Computed values

The (102) facet of ZnInGaS<sub>4</sub> (zinc indium gallium sulfide) [I-4] was studied in r2SCAN+rVV10, where its surface energy equals 0.78 J/m2.
MgCoTe<sub>3</sub> (magnesium cobalt telluride) [P2<sub>1</sub>] was studied in r2SCAN+rVV10 (remark: the magnetic order is undecided), where its magnetic moment equals 0.20 μB/atom.
Hf<sub>4</sub>PtSi<sub>5</sub> (hafnium platinum silicide) [C2/m] was studied in DFT (r2SCAN), where its volume equals 16.4 Å³/atom.
Co2Sb2O5 [Pmn21] was studied in r2SCAN+U+rVV10, where its magnetic moment equals 0.00 μB/atom.
Ca5Bi6NiO12Cl6 [Amm2] was studied in hybrid DFT (HSE06), where its calculated band gap equals 3.68 eV.
Within DFT (r2SCAN), Mg<sub>6</sub>CoFe<sub>16</sub>CrO<sub>31</sub>N [P1] is found to have a largest atomic moment of 3.91 μB, a magnetisation of 0.98 T and a lead of parallel spins over the best other order of -184 meV per magnetic atom.
Within r2SCAN+rVV10, intermetallic AgSn<sub>2</sub>Bi<sub>3</sub> [P-3m1] is found to have a formation energy of 0.13 eV/atom.
Y8MnFe4Sc3O24 [Cc] was studied in hybrid DFT (HSE06), where its calculated least direct gap equals 2.85 eV and its calculated band gap with spin-orbit coupling equals 2.81 eV.